Computed values

| compound | space group | system | theory | volume per atom [A^3/atom] |
|---|---|---|---|---|
| Nb3W3C5 | #8 | -0.8% biaxial strain parallel to (001) | SevenNet-l3i5 (machine-learned potential) | 12 |